r2SCAN run on aluminum oxide (Al2O3) (R-3c), (01-12) cleavage through a layer of substitutional Sc on Al sites, corundum-type structure, 2.05 Sc per nm² or 1 per 2 primitive cells of the plane, neutral cell, cut between atomic planes 1.35 Å apart, with O outermost on both sides (remark: on a k-mesh that may miss the band edges) finished: calculated bandgap at a rigid opening displacement of 2.2 Å = 3.13 eV
LAK on r²SCAN geometries run on amorphous In-Ga oxide (In:Ga = 2:1), O atom (bonded to 2 In and 1 Ga; 3.02 Å from the defect) at interstitial H (charge +1; as a hydroxyl; nearest metals Ga at 2.6 Å, In at 2.7 Å, In at 2.8 Å, In at 2.8 Å and Ga at 3.1 Å) (remark: such values missed their lab check; a learned potential made the glass) finished: ¹⁷O NMR quadrupolar coupling parameter C_Q = 2.85 MHz